DFT results

* o-hafnium(IV) oxide (Pca2₁), Y on the Hf site neighboring La on the Hf site: hybrid DFT (HSE06) (remark: shallow levels aren't counted) lowest stable charge -2 e
* PtZnMgO₄ (101) surface (Imma), half a plane of Mg termination above Zn: DFT (r2SCAN) surface energy 1.38 J/m2
* C₈H₁₀Cd₂N₄O₁₀S (P-1): r2SCAN+rVV10 layer thickness between outermost nuclei 9.14 Å, layer spacing in the crystal 8.50 Å, shortest contact between layers 1.72 Å
* PtSrSb (0001) surface (P-6m2), half a plane of Sr termination above PtSb: r2SCAN+rVV10 tensile surface stress averaged over directions -0.1 N/m
* tetragonal perovskite strontium tin oxide, neutral O vacancy, Wyck. 8h, x/a = 0.2, y/b = 0.7, z/c = 0, O-rich chemical potentials: DFT (r2SCAN) (remark: Another defect let the crystal relax to a form that is 4 meV per atom lower, so the crystal is unstable at 0 K, and these numbers are for the undistorted form) unrelaxed formation energy 4.84 eV, change of net moment 0.0 μB
* Al₃Ag₂Sr (0001) surface (P6/mmm), SrAg₂ termination above 3 Al and, on the other side, 3 Al termination above SrAg₂: DFT (r2SCAN) mean surface energy 1.24 J/m², mean tensile surface stress averaged over directions 1.4 N/m
* Ca2Zr3O8 (C2/m), Ca on Zr's site, site 2a at 0 0 0: r2SCAN with HSE06 band edges (remark: further charges may be stable) transition level above valence band (-1/-2) 1.39 eV, transition level below conduction band (-1/-2) 4.00 eV
* CaSrTeSe (R3m), Sr vacancy, at the defect's most favorable μ limit: r2SCAN+rVV10 with HSE06 band edges formation energy with Fermi level in mid gap 0.86 eV